{"compound": "cubic indium sesquioxide", "system": "nearest-neighbor Ga_In–Ti_In pair", "method": "DFT-HSE06", "transition level ε(2+/+) measured from the VBM [eV]": 0.37, "transition level ε(2+/+) measured down from the CBM [eV]": 2.23}
{"compound": "HfNbO4", "space_group": "No. 109", "system": "(110) surface plane, 2 O termination above HfNb", "method": "DFT-r2SCAN", "surface energy [J/m²]": 1.22}
{"compound": "MgZn3S4", "space_group": "Pm", "system": "(001) surface, ending in ZnS over MgS, from the bulk band edges", "method": "DFT-HSE06", "ionization potential (IP) [eV]": 7.18}
{"compound": "YAlF6", "space_group": "No. 225", "system": "H_i defect", "method": "r2SCAN with HSE06 band edges", "transition level ε(+/-) measured from the VBM [eV]": 6.28, "transition level ε(+/-) measured down from the CBM [eV]": 3.28}
{"compound": "W3Te2Se4", "space_group": "No. 187", "system": "N_Se defect, 2g site at (0, 0, 0.41), under growth conditions most favorable to the defect", "method": "r2SCAN+rVV10 with HSE06 band edges", "formation energy with the Fermi level at midgap [eV]": 1.22}
{"compound": "chalcopyrite zinc silicon arsenide", "space_group": "No. 122", "system": "Vac_Si defect", "method": "r2SCAN with HSE06 band edges", "remark": "further charges may be stable", "unpaired electron number in the q = +2 state": 0.00, "unpaired electron number in the q = +1 state": 1, "unpaired electron number in the q = 0 state": 0.00, "unpaired electron number in the q = -2 state": 2, "unpaired electron number in the q = -3 state": 1, "unpaired electron number in the q = -4 state": 0.00}
{"compound": "HfCoSi", "space_group": "No. 62", "system": "(001) surface plane, Co termination above Si", "method": "DFT-r2SCAN", "electron work function [eV]": 4.46}
{"compound": "α-VO(TeO3)", "system": "(001) surface plane, O termination above OTe, from the bulk band edges", "method": "DFT-HSE06", "ionization potential (IP) [eV]": 6.51}